Simulation summary

Within r2SCAN meta-GGA, Ba3Cr2O8 (R-3m, rhombohedral) (remark: doubtful: the cell's symmetry or starting geometry may have kept it from a lower structure) is found to have a computed E_g of 0.00 eV.
Li5CoSeO2 (P4/mmm, tetragonal) was studied in AM05+U+SOC, where its computed E_g equals 1.18 eV.
Y4SiPTeSe (Imma, orthorhombic) (C2/m configuration, 100% heteroatomic pairs) was studied in r²SCAN+SOC, where its computed E_g equals 0.00 eV.
Within HSE06 hybrid DFT, Ba2Ca2Zn2AsPBi2 (Cm) is found to have a computed E_g of 0.76 eV.
1T-PtS2 (P-3m1, trigonal) (applied [1-100]–[0001] shear of +1.12%) was studied in r²SCAN+D3(BJ), where its computed E_g equals 0.74 eV. In the lab, unstrained PtS2 (P-3m1) shows a band gap of 0.95 eV (layer-type structure).
Within optPBE-vdW, Ta4ReTe10 (Cm, monoclinic) (under biaxial strain of -2% in the (001) plane) is found to have a computed E_g of 0.00 eV.
Within HSE06+D3(BJ), N2S7 (P-1, triclinic) is found to have a computed E_g of 3.01 eV.
Within HSEsol, In4Al2P5As (P3m1, trigonal) (under biaxial strain of +0.8% in the (0001) plane) is found to have a computed E_g of 1.47 eV.